Calculated properties

- intermediate in the aqueous cleavage of the Ge-O bond of Ge(OH)3-OSiH3 (a cluster model of SiGe's oxide) by HF2⁻, 4 further explicit waters, etchant at 1 mol/L, associative path; at this point: adduct: B3LYP-D4/C-PCM Ge-O bond distance (bond to the leaving group) 1.879 Å, internuclear separation R(Ge–F) of the new bond 1.902 Å, entering group–reaction centre–leaving group bond angle 178 degrees
- reaction intermediate for Ge–O bond cleavage by F⁻ in Ge(OH)₃-OGe(OH)₃ (GeO₂ cluster model) in aqueous solution, no further explicit waters, etchant at 1 mol/L, associative path; at this point: adduct: B3LYP-D4/C-PCM Ge-O bond distance (bond to the leaving group) 1.881 Å, internuclear separation R(Ge–F) of the new bond 1.879 Å, entering group–reaction centre–leaving group bond angle 179 degrees
- second intermediate in the aqueous cleavage of the Ge-O bond of Ge(OH)3-OSiH3 (a cluster model of SiGe's oxide) by acid hydrolysis with H3O⁺, 2 further explicit waters, etchant at 1 mol/L, associative path; at this point: adduct: B3LYP-D4/C-PCM Ge-O bond distance (bond to the leaving group) 1.951 Å
- first transition state in the aqueous cleavage of the Ge-O bond of Ge(OH)3-OSiH3 (a cluster model of SiGe's oxide) by F⁻, 1 further explicit water, etchant at 1 mol/L, associative path; at this point: Ge-F forms: B3LYP-D4/C-PCM Ge-O bond distance (bond to the leaving group) 1.779 Å, imag. freq. (abs. value) 97 cm⁻¹, d(Ge–F) of the forming bond 2.583 Å, attack angle relative to the bond to the leaving group 169 degrees
- Ge(SiH₃)₃-OH + F⁻ in water, first intermediate of Ge-O bond cleavage (cluster model of SiGe), 3 further explicit waters, etchant at 1 mol/L, associative path; at this point: adduct: B3LYP-D4/C-PCM Ge-O bond distance (bond to the leaving group) 1.957 Å, internuclear separation R(Ge–F) of the new bond 2.305 Å, entering group–reaction centre–leaving group bond angle 177 degrees
- the first transition state in the aqueous cleavage of the Ge-O bond of Ge(GeH3)2(OH)-OGeH3 (a cluster model of germanium's native oxide) by HF2⁻, 3 further explicit waters, etchant at 1 mol/L, associative path; at this point: Ge-F forms and H transfer: B3LYP-D4/C-PCM Ge-O bond distance (bond to the leaving group) 1.856 Å, imag. freq. (abs. value) 50 cm⁻¹, d(Ge–F) of the forming bond 2.796 Å, attack angle relative to the bond to the leaving group 162 degrees
- first transition state in the aqueous cleavage of the Ge-O bond of Ge(OH)F2-OSiH3 (a cluster model of SiGe's oxide) by H3PO4, 3 further explicit waters, etchant at 1 mol/L, associative path; at this point: Ge-O forms and H transfer: B3LYP-D4/C-PCM Ge-O bond distance (bond to the leaving group) 1.755 Å, imag. freq. (abs. value) 370 cm⁻¹, d(Ge–O) of the forming bond 2.232 Å, attack angle relative to the bond to the leaving group 84 degrees